We ran r²SCAN, with independent particles on Sc3InO2 (Pmmn) and found that its film extinction coefficient at 365 nm is 2.10 and its Re(ñ) of the film at 365 nm is 1.65. When AgRh2Ir3Sb4Te2Se6 (P-1) is calculated with r²SCAN+rVV10, with independent particles, the film extinction coefficient at 365 nm is 2.39 and the Re(ñ) of the film at 365 nm is 3.50. When Cu2MgO4 (Pca21) is calculated with r²SCAN with the gap of HSE06, with independent particles, the film extinction coefficient at 365 nm is 1.42 and the Re(ñ) of the film at 365 nm is 3.31. When CaGe3Si4 (P-3m1) is calculated with r²SCAN with the gap of HSE06, with independent particles, the film extinction coefficient at 365 nm is 2.24 and the Re(ñ) of the film at 365 nm is 4.46. We ran r²SCAN, with independent particles on W4Cu2Ga7Al2Ge (P-42m) and found that its film extinction coefficient at 365 nm is 2.75 and its Re(ñ) of the film at 365 nm is 3.90. When WReB (Ima2) is calculated with r²SCAN, with independent particles, the film extinction coefficient at 365 nm is 2.88 and the Re(ñ) of the film at 365 nm is 2.97. When Ga4SnSb3 (I-42m) is calculated with r²SCAN, with independent particles, the film extinction coefficient at 365 nm is 2.33 and the Re(ñ) of the film at 365 nm is 3.90. When Ca2PbTi2Ta2O12 (P1) is calculated with r²SCAN with the gap of HSE06, with independent particles, the film extinction coefficient at 365 nm is 0.00 and the Re(ñ) of the film at 365 nm is 2.50. We ran r²SCAN+U, with independent particles on Nb2VO3 (P4/mmm) and found that its film extinction coefficient at 365 nm is 2.05 and its Re(ñ) of the film at 365 nm is 2.08. We ran r²SCAN, with independent particles on hexagonal tungsten carbide and found that its film extinction coefficient at 365 nm is 2.58 and its Re(ñ) of the film at 365 nm is 4.28. When W5ReC6 (P-62m) is calculated with r²SCAN, with independent particles, the film extinction coefficient at 365 nm is 2.46 and the Re(ñ) of the film at 365 nm is 4.18. When Ni4GaGe3 (Pmc21) is calculated with r²SCAN, with independent particles, the film extinction coefficient at 365 nm is 2.00 and the Re(ñ) of the film at 365 nm is 2.70. We ran r²SCAN+U with the gap of HSE06, with independent particles on CaCu2O4 (I41/a) and found that its film extinction coefficient at 365 nm is 1.20 and its Re(ñ) of the film at 365 nm is 3.29. When ZnIrTe (F-43m) is calculated with r²SCAN+rVV10, with independent particles, the film extinction coefficient at 365 nm is 1.45 and the Re(ñ) of the film at 365 nm is 2.26. When ScTiCoNiAs2 (R3m) is calculated with r²SCAN with the gap of HSE06, with independent particles, the film extinction coefficient at 365 nm is 2.95 and the Re(ñ) of the film at 365 nm is 3.92. We ran r²SCAN, with independent particles on NiGeTe (Pbca) and found that its film extinction coefficient at 365 nm is 3.29 and its Re(ñ) of the film at 365 nm is 2.55.